Calculated properties

Task: estimate the r2SCAN+rVV10 result for Pca2_1 ZrO2:(Gd,Sc) with 6.25% Gd and 6.25% Sc on the cation sublattice and 3.12% charge-compensating V_O on the O sublattice (stress-free, one quasi-random Zr28Gd2Sc2O62 cell, lowest unconstrained path found for polarization reversal in 32 formula units) (remark: a more distorted form of the stress-free polar phase is lower; 4f levels left out).
Answer: volume per cation at the transition state 34.24 Å^3 and computed band gap (at the transition state) 4.12 eV

Task: estimate the harmonic transition-state theory on rev-vdW-DF2 result for CH3CH2C* dissociation to CH3CHC* + H* over the Ru/Si-terminated CsCl-type RuSi(110) slab (remark: this method missed its lab check on barriers).
Answer: log10(k1/s⁻¹), forward step, T = 200 °C 9.9, log10(k1/s⁻¹), forward step, T = 300 °C 10.4, log10(k1/s⁻¹), forward step, T = 400 °C 10.8 and 300 °C reverse rate constant per site at unit coverages, log10(k/s⁻¹) 9.4

Q: What does HSE06 on r2SCAN geometries give for an O atom (bonded to 3 In and 1 Zn at 1.99 to 2.18 Å) in amorphous mixed oxide of indium, gallium and zinc in the atomic proportions 3:1:2 (defect-free, quenched sample 5) (remark: such values missed their lab check; a learned potential made the glass; the sign means little, as η is near 1)?
A: The ¹⁷O quadrupolar coupling constant C_Q is -1.51 MHz.

Q: What does a collision-limit estimate on CCSD(T)//PBE0-D3(BJ) give for the gas-phase reaction YMeCl2 → YCl2 + Me (remark: not checked against measurements)?
A: The common logarithm of an upper bound on the high-pressure-limit rate constant in s⁻¹ at 200 °C is -13.8, the common logarithm of an upper bound on the high-pressure-limit rate constant in s⁻¹ at 300 °C is -8.4 and the common logarithm of an upper bound on the high-pressure-limit rate constant in s⁻¹ at 400 °C is -4.6.